bcc Fe, +3% biaxial strain in the (001) plane, other dimensions held; GGA-PBEsol; net magnetization 2.3 μB per atom; vs observed: unstrained Fe (Im-3m): saturation moment per atom = 2.22 μB (bulk)
rhombohedral CoCu₂Ni₂ (R3m), +1% biaxial strain in the (0001) plane; GGA-PBE; net magnetization 0.5 μB per atom
A15 GaV₃ (Pm3̄n); r²SCAN; net magnetization 0.5 μB per atom
tetragonal IrMn (P4/mmm), +3% uniaxial strain along [110]; LAK (remark: doubtful); net magnetization 1.6 μB per atom
trigonal CrHf₄N₆Nb (P3̄m1), -1.2% uniaxial strain along [0001]; HSEsol; net magnetization 0.2 μB per atom
hexagonal Fe₆Ge₆Zr (P6/mmm); optB88-vdW; net magnetization 0.8 μB per atom
orthorhombic LiMnO₄Rh (Imma); PBE+U; net magnetization 0.4 μB per atom
trigonal CoRh (P3m1), P3m1 order with 38% unlike pairs; WC; net magnetization 1.0 μB per atom
D03-ordered AlFe₃, at 2.5 GPa; GGA-PBEsol; net magnetization 1.4 μB per atom; vs observed: AlFe3 (Fm-3m) at ambient pressure: saturation moment per atom = 1.3 μB
hexagonal MoReS₂Se₂ (P6̄m2); PBE+D3(BJ); net magnetization 0.1 μB per atom
cubic AlCCo₃ (Pm3̄m), on the lattice of Co3SnC; GGA-PBEsol; net magnetization 0.0 μB per atom
orthorhombic BaO₉Ru₃Sr₂ (Cmmm); MS2; net magnetization 0.4 μB per atom
monoclinic Cr₃MnSe₄ (P2/m), +3.6% uniaxial strain along [100]; RPBE; net magnetization 0.1 μB per atom
orthorhombic AlCo (Pmm2), started as Pmm2; LDA; net magnetization 0.3 μB per atom
VNbO4 (Cmmm); GGA-PBEsol; net magnetization 0.3 μB per atom
NiO (R-3m), +5.4% shear strain between [11-20] and [1-100]; SCAN; net magnetization 0.0 μB per atom
BaFe2PbO6 (P4/mmm); GGA-PBEsol; net magnetization 0.7 μB per atom
Ru3Co (Immm); GGA-PBEsol; net magnetization 0.3 μB per atom
cubic Mo₃Ni (Pm3̄m), on the lattice of Fe3Ni; PW91; net magnetization 0.0 μB per atom
Cs3CuNiO4 (Cmcm); PBE+U; net magnetization 0.0 μB per atom
hexagonal perovskite Cl₃NiRb, -1.5% biaxial strain in the (0001) plane; r²SCAN; net magnetization 0.4 μB per atom
monoclinic O₆ScTi₂Y (P2₁/c); GGA-PBEsol; net magnetization 0.2 μB per atom
tetragonal Au₇Fe (I4/mmm), +1% uniaxial strain along [110]; GGA-PBEsol; net magnetization 0.0 μB per atom
Mn4InAlB4 (Cmmm); r²SCAN; net magnetization 0.6 μB per atom